formula	space group	case	functional	calculated minimum direct band gap [eV]
Ga3P2As	Imm2	(100)-oriented surface, 5.8 Å slab	PBEsol+D3	0.754
SiGe	P3m1	(11-20) surface, 5.9 Å film, hydrogen-capped	PBEsol	1.420
SnPbSTe	Cm	(010) surface, 8.8 Å film	HSE06	1.629
LiBiCl4 (lithium bismuth chloride)	C2/m	nanosheet, thickness of 2 layers	HSE06	4.044